Calculations on VGaF6 (No. 148) (+1.5% (0001) biaxial strain) with DFT-PBEsol yield a largest spin moment on one atom of 1.613 μB, an energy relative to the unstrained cell of 0.675 meV/atom and a mean in-plane stress, positive in tension of 0.575 GPa.

With rVV10, we obtain for CaMgVI6 (P312) (+2% biaxial strain in the (0001) plane, other dimensions held) a largest spin moment on one atom of 2.744 μB, an energy relative to the unstrained cell of 4.860 meV/atom and a mean in-plane stress, positive in tension of 1.043 GPa.

Calculations on Mn2CoAl (No. 216) (-3% (110) biaxial strain) with DFT-HSE06 (remark: doubtful: the run may have ended in a false, metastable or unconverged electronic or spin state) yield a largest spin moment on one atom of 3.726 μB.

With DFT-PBEsol, we obtain for RbCrF6 (No. 148) (-3.6% biaxial (0001) strain at constant perpendicular cell length) a largest spin moment on one atom of 0.886 μB, an energy relative to the unstrained cell of 4.494 meV/atom and a mean in-plane stress, positive in tension of -1.569 GPa.

With vdW-DF2, we obtain for MoF2Cl2 (P2/c) (at 4.5 GPa) a largest spin moment on one atom of 1.592 μB.

Calculations on CeAu2Cd (No. 225) with DFT (LDA) yield a largest spin moment on one atom of 0.000 μB.

Calculations on Ni2Cl5F3 (No. 8) (using the Pd2Cl5F3 cell parameters) with DFT-HSE06 yield a largest spin moment on one atom of 1.655 μB.

Calculations on Fr2Mn2BrCl5 (Amm2) with SCAN+rVV10 (remark: not the ground state) yield a largest spin moment on one atom of 4.517 μB.